* H_i in the interfacial region of SiO$_2$ on Si(110), 0.3 Å into Si from interface 1, q=+1 bonding 1 Si, q=-1 bonding 1 Si, E$_F$ at VBM(Si), H$_2$ molecule reservoir: HSE06 (remark: one site in one model; not checked against measurements) formation energy (q = +1) 0.20 eV, formation energy (q = -1) 2.07 eV
* O_i in the interfacial region of GeO$_2$ on Ge(001), 5.2 Å into the amorphous GeO2 from interface 1, bonded to 1 Ge + 1 O at charge 0, bonded to 2 Ge at charge -2, Fermi level at the VBM of Ge, against O2 molecules: HSE06 (remark: one site in one model; not checked against measurements) formation energy (q = 0) 0.95 eV